- AuGa2 contact on Ge (100): DFT-r2SCAN interfacial energy γ 0.64 J/m2